Calculated properties

Crystal & System & Theory & Remark & Result \\
\hline
the gas-phase reaction Hf(allyl)(NMe2)3 → Hf(NMe2)3 + allyl & - & ωB97M-V//PBE0-D3(BJ) & not checked against measurements & ΔH$_{diss}$(298 K) of the bond 292.5 kJ/mol; Gibbs free energy of reaction at 298 K and 1 bar 238 kJ/mol; Gibbs free energy of reaction at 500 K and 1 bar 201 kJ/mol; Gibbs free energy of reaction at 700 K and 1 bar 164 kJ/mol \\
pair of neutral Y and Hf atoms in vacuum & lowest potential curve found, separated-atom asymptote set to zero & scalar-relativistic MP2 & not checked against measurements & potential energy of interaction with the atoms 0.4 Å apart 6506.2 eV; potential energy of interaction with the atoms 0.45 Å apart 4586.0 eV; potential energy of interaction with the atoms 0.5 Å apart 3263.4 eV; potential energy of interaction with the atoms 0.6 Å apart 1698.1 eV; potential energy of interaction with the atoms 0.7 Å apart 957.8 eV; potential energy of interaction with the atoms 0.8 Å apart 572.3 eV \\
initially bare anatase TiO2(101), after replacing 1.7 O per nm² by 2 Cl each & reaction O(surface) + Cl2(g) → 2 Cl(surface) + 1/2 O2(g), 1.16 nm² cell & r2SCAN+rVV10 & not checked against measurements & average reaction energy from zero to this coverage -0.47 eV \\
Ir(211) with adsorbed CH$_{3}$CHCHCH$_{2}$ & - & rev-vdW-DF2 & - & net adsorbate charge (Bader partitioning of the electron density) -0.05 e; ΔΦ upon adsorption (1 adsorbate per 1.09 nm²) -0.80 eV; largest harmonic frequency of the adsorbed species 3066 cm^-1 \\